Simulation summary

Task: estimate the PBEsol result for wurtzite GaN with 4.17% Li and 4.17% Ta on the cation sublattice (stress-free, one quasi-random Ga44Li2Ta2N48 cell, single domain) (remark: not checked against measurements).
Answer: elastic stiffness constant C11 316 GPa, elastic stiffness constant C12 123 GPa, elastic stiffness constant C13 93 GPa, elastic stiffness constant C33 339 GPa and elastic stiffness constant C44 84 GPa

Q: What does LDA give for Pca2₁ HfO2 with 6.25% Na on cation sites, compensated by vacancies on 4.69% of O sites (stress-free, one quasi-random Hf30Na2O61 cell, single domain, axis 1 the long one and 3 along the polarization as counted from fluorite) (remark: not checked against measurements; the polar phase is strongly distorted)?
A: The elastic stiffness constant C11 is 269 GPa, the elastic stiffness constant C22 is 396 GPa, the elastic stiffness constant C33 is 397 GPa, the elastic stiffness constant C23 is 142 GPa, the elastic stiffness constant C13 is 95 GPa and the elastic stiffness constant C12 is 144 GPa.

Task: estimate the PBEsol result for polar orthorhombic (Pca21) HfO2 with S on 6.25% of the anion sites (stress-free, Hf32O60S4 cell, single domain, axis 1 the long one and 3 along the polarization as counted from fluorite) (remark: not checked against measurements).
Answer: elastic stiffness constant C11 362 GPa, elastic stiffness constant C22 337 GPa, elastic stiffness constant C33 331 GPa, elastic stiffness constant C23 126 GPa, elastic stiffness constant C13 112 GPa and elastic stiffness constant C12 170 GPa

Task: estimate the LDA result for Cd-doped wurtzite ZnS with Cd on 4.17% of cation sites (stress-free, one quasi-random Zn46Cd2S48 cell, single domain) (remark: not checked against measurements).
Answer: elastic stiffness constant C11 135 GPa, elastic stiffness constant C12 65 GPa, elastic stiffness constant C13 51 GPa, elastic stiffness constant C33 161 GPa and elastic stiffness constant C44 30 GPa

Task: estimate the r2SCAN+rVV10 result for polar orthorhombic (Pca21) ZrO2 with Sc on 3.12% of the cation sites and H on 1.56% of the anion sites (stress-free, one quasi-random Zr31ScO63H cell, single domain, axis 1 the long one and 3 along the polarization as counted from fluorite) (remark: not checked against measurements).
Answer: elastic stiffness constant C11 374 GPa, elastic stiffness constant C22 383 GPa, elastic stiffness constant C33 374 GPa, elastic stiffness constant C23 125 GPa, elastic stiffness constant C13 110 GPa and elastic stiffness constant C12 145 GPa

Q: What does HSE06 give for ZrO2:N,H in the polar Pca21 orthorhombic phase, 1.56% N and 1.56% H anion-site substitution (stress-free, Zr32O62NH cell, single domain, axis 1 the long one and 3 along the polarization as counted from fluorite) (remark: not checked against measurements)?
A: The elastic stiffness constant C11 is 359 GPa, the elastic stiffness constant C22 is 402 GPa, the elastic stiffness constant C33 is 400 GPa, the elastic stiffness constant C23 is 132 GPa, the elastic stiffness constant C13 is 104 GPa and the elastic stiffness constant C12 is 137 GPa.

Q: What does LDA give for polar orthorhombic (Pca21) HfO2 with La on 3.12% of the cation sites and V on 3.12% of the cation sites (stress-free, one quasi-random Hf30LaVO64 cell, single domain, axis 1 the long one and 3 along the polarization as counted from fluorite) (remark: not checked against measurements)?
A: The elastic stiffness constant C11 is 306 GPa, the elastic stiffness constant C22 is 370 GPa, the elastic stiffness constant C33 is 355 GPa, the elastic stiffness constant C23 is 111 GPa, the elastic stiffness constant C13 is 79 GPa and the elastic stiffness constant C12 is 109 GPa.

Q: What does r2SCAN give for polar orthorhombic (Pca21) HfO2 with Ca on 6.25% of the cation sites and W on 6.25% of the cation sites (stress-free, one quasi-random Hf28Ca2W2O64 cell, single domain, axis 1 the long one and 3 along the polarization as counted from fluorite) (remark: not checked against measurements)?
A: The elastic stiffness constant C11 is 332 GPa, the elastic stiffness constant C22 is 384 GPa, the elastic stiffness constant C33 is 381 GPa, the elastic stiffness constant C23 is 123 GPa, the elastic stiffness constant C13 is 96 GPa and the elastic stiffness constant C12 is 124 GPa.

Q: What does r2SCAN+rVV10 give for Pca2₁ Hf0.5Zr0.5O2 with 6.25% Sn on the cation sites ((111) film at -2% biaxial strain, one quasi-random Hf15Zr15Sn2O64 cell, single domain, axis 1 the long one and 3 along the polarization as counted from fluorite) (remark: not checked against measurements)?
A: The elastic stiffness constant C11 is 430 GPa, the elastic stiffness constant C22 is 414 GPa, the elastic stiffness constant C33 is 388 GPa, the elastic stiffness constant C23 is 138 GPa, the elastic stiffness constant C13 is 131 GPa and the elastic stiffness constant C12 is 179 GPa.

Q: What does PBEsol give for polar orthorhombic (Pca21) HfO2 with Y on 6.25% of the cation sites and Mo on 3.12% of the cation sites (stress-free, one quasi-random Hf29Y2MoO64 cell, single domain, axis 1 the long one and 3 along the polarization as counted from fluorite) (remark: not checked against measurements)?
A: The elastic stiffness constant C11 is 360 GPa, the elastic stiffness constant C22 is 379 GPa, the elastic stiffness constant C33 is 373 GPa, the elastic stiffness constant C23 is 126 GPa, the elastic stiffness constant C13 is 111 GPa and the elastic stiffness constant C12 is 140 GPa.

Q: What does r2SCAN give for Pca2₁ ZrO2 with 6.25% Nd on cation sites, compensated by vacancies on 1.56% of O sites ((111) film at -2% biaxial strain, one quasi-random Zr30Nd2O63 cell, single domain, axis 1 the long one and 3 along the polarization as counted from fluorite) (remark: not checked against measurements)?
A: The elastic stiffness constant C11 is 365 GPa, the elastic stiffness constant C22 is 384 GPa, the elastic stiffness constant C33 is 385 GPa, the elastic stiffness constant C23 is 135 GPa, the elastic stiffness constant C13 is 125 GPa and the elastic stiffness constant C12 is 154 GPa.

Q: What does r2SCAN give for polar orthorhombic (Pca21) Hf0.5Zr0.5O2 with Al on 3.12% of the cation sites and P on 3.12% of the cation sites (stress-free, one quasi-random Hf15Zr15AlPO64 cell, single domain, axis 1 the long one and 3 along the polarization as counted from fluorite) (remark: not checked against measurements)?
A: The elastic stiffness constant C11 is 287 GPa, the elastic stiffness constant C22 is 366 GPa, the elastic stiffness constant C33 is 379 GPa, the elastic stiffness constant C23 is 124 GPa, the elastic stiffness constant C13 is 89 GPa and the elastic stiffness constant C12 is 108 GPa.

Q: What does HSE06 give for Sc- and H-doped o-Hf0.5Zr0.5O2 (Pca2₁), Sc on 6.25% of cation sites and H on 3.12% of anion sites (stress-free, one quasi-random Hf15Zr15Sc2O62H2 cell, single domain, axis 1 the long one and 3 along the polarization as counted from fluorite) (remark: not checked against measurements)?
A: The elastic stiffness constant C11 is 361 GPa, the elastic stiffness constant C22 is 400 GPa, the elastic stiffness constant C33 is 400 GPa, the elastic stiffness constant C23 is 129 GPa, the elastic stiffness constant C13 is 103 GPa and the elastic stiffness constant C12 is 136 GPa.

Task: estimate the r2SCAN+rVV10 result for Pca2₁ ZrO2 with 6.25% Na on cation sites, compensated by vacancies on 4.69% of O sites (stress-free, one quasi-random Zr30Na2O61 cell, single domain, axis 1 the long one and 3 along the polarization as counted from fluorite) (remark: not checked against measurements).
Answer: elastic stiffness constant C11 329 GPa, elastic stiffness constant C22 340 GPa, elastic stiffness constant C33 351 GPa, elastic stiffness constant C23 120 GPa, elastic stiffness constant C13 107 GPa and elastic stiffness constant C12 132 GPa

Task: estimate the LDA result for polar orthorhombic (Pca21) Hf0.5Zr0.5O2 with Mg on 6.25% of the cation sites and W on 6.25% of the cation sites (stress-free, one quasi-random Hf14Zr14Mg2W2O64 cell, single domain, axis 1 the long one and 3 along the polarization as counted from fluorite) (remark: not checked against measurements).
Answer: elastic stiffness constant C11 381 GPa, elastic stiffness constant C22 385 GPa, elastic stiffness constant C33 372 GPa, elastic stiffness constant C23 129 GPa, elastic stiffness constant C13 117 GPa and elastic stiffness constant C12 153 GPa

Q: What does r2SCAN+rVV10 give for charge-compensated Gd/Ti co-doped polar orthorhombic Hf0.5Zr0.5O2 (Pca2_1) with Gd on 6.25% and Ti on 3.12% of cation sites and vacancies on 1.56% of O sites (stress-free, one quasi-random Zr15Hf14Gd2TiO63 cell, single domain, axis 1 the long one and 3 along the polarization as counted from fluorite) (remark: not checked against measurements)?
A: The elastic stiffness constant C11 is 362 GPa, the elastic stiffness constant C22 is 386 GPa, the elastic stiffness constant C33 is 384 GPa, the elastic stiffness constant C23 is 130 GPa, the elastic stiffness constant C13 is 116 GPa and the elastic stiffness constant C12 is 146 GPa.

Task: estimate the LDA result for polar orthorhombic (Pca21) Hf0.5Zr0.5O2 with La on 6.25% of the cation sites and Ta on 6.25% of the cation sites ((001) film at +2% biaxial strain, one quasi-random Hf14Zr14La2Ta2O64 cell, single domain, axis 1 the long one and 3 along the polarization as counted from fluorite) (remark: not checked against measurements).
Answer: elastic stiffness constant C11 276 GPa, elastic stiffness constant C22 365 GPa, elastic stiffness constant C33 335 GPa, elastic stiffness constant C23 117 GPa, elastic stiffness constant C13 87 GPa and elastic stiffness constant C12 96 GPa